Computed values

α-In2Se3-type monolayer of Ga2Se2Te (Se-Ga-Se-Ga-Te from the bottom), the polar form is the one with its fourfold metal below, uniform polarization reversal at fixed lattice, at the transition state
functional: r2SCAN+rVV10
remark: not checked against measurements
length of the shortest Ga–Se bond at the 6-coordinated Ga site: 2.45 Å
maximum Ga–Se bond length for Ga with coordination number 6: 3.10 Å
Ga–Se bond length for Ga in 4-fold coordination: 2.31 Å
length of the shortest Ga–Te bond at the 4-coordinated Ga site: 2.61 Å
maximum Ga–Te bond length for Ga with coordination number 4: 2.62 Å